At the EAM (force field) level, the MgPt$_5$Pd$_2$(1 0 0) surface (I4/mmm, tetragonal) (thickness t = 5.8 Å) shows a surface energy of 1.75 J/m2.